DFT results

- a-InGaZnO₄ obtained at a quenching rate of 3 K ps⁻¹, H atom (neighbours Ga at 1.64 Å (which has 3 O), Zn at 1.71 Å (3 O); nearest O at 2.75 and 2.76 Å) at an O vacancy holding two H (charge 0; as two H on metals; the missing O was bonded to 1 In, 1 Ga and 2 Zn; nearest metals Ga at 1.9 Å, Zn at 2.2 Å, In at 2.4 Å, Zn at 2.5 Å and Ga at 3.5 Å): HSE06 on r2SCAN geometries (remark: such values missed their lab check, which had only other elements; a learned potential made the glass) quadrupolar coupling C_Q(²H) 0.081 MHz, quadrupolar asymmetry 0.27